According to DFT (r2SCAN), the TiNbC$_{2}$ (110) surface (P4/mmm, no. 123) (8.8 Å thick layer) has a density of states within about 0.2 eV of the Fermi level of 0.243 states/eV per atom.
According to PET-OMat-S (machine-learned potential), Si substituting for As in chalcopyrite CdGeAs2 (I-42d) (1 in 16) has a substitution energy of 0.9 eV.
At the DFT-PBEsol level, the (100) surface of BaMgY2O5 (Immm) (3.8 Å film) shows an electron affinity of 1.7 eV.
According to DFT (LDA), L12 TiCo3 (Pm-3m) has a magnetic moment of 0.2 μB/atom.
According to hybrid DFT (HSE06), the VWMoRu (110) surface (F$\bar{4}$3m, no. 216) (4.3 Å thick layer) has a density of states within about 0.2 eV of the Fermi level of 0.621 states/eV per atom.
According to hybrid DFT (HSE06), Ti$_{3}$Pd$_{4}$Al (Pmma, no. 51) has a density of states within about 0.4 eV of the Fermi level of 0.486 states/eV per atom, a spin polarisation near the Fermi level of 27.50 % and a largest spin moment on one atom of 1.034 μB.
At the DFT-PBEsol level, the FeIr$_{2}$Rh (110) surface (Pmm2, no. 25) (4.3 Å thick layer) (remark: not the ground state) shows a magnetic moment of 0.7 μB/atom.
According to DFT-PBEsol, the Al$_{6}$AsSb$_{5}$ (100) surface (C2, no. 5) (12.9 Å thick layer) has a calculated band gap of 0.6 eV.
According to DFT-PBEsol, Pd$_{4}$AuIn (C2/m, no. 12) has a density of states within about 0.2 eV of the Fermi level of 0.483 states/eV per atom.
According to vdW-DF2, a neutral Y vacancy (next to 12 Cu, 1 Mg and 3 Y) in MgY3Cu8 (Cm) (36-atom cell, from the pure elements) (remark: doubtful: it includes the strain energy of another functional's geometry) has a formation energy of -0.2 eV.
At the DFT (r2SCAN) level, Ca$_{6}$As$_{3}$O$_{2}$ (I4/mmm, no. 139) shows a lattice constant a of 4.580 Å and a lattice constant c of 23.49 Å.
According to PBEsol+DMFT, ScTi$_{2}$Co$_{3}$ (P4/mmm, no. 123) has a largest lasting moment of a d shell in the paramagnet of 0.407 μB and a largest instantaneous moment of a d shell of 1.620 μB.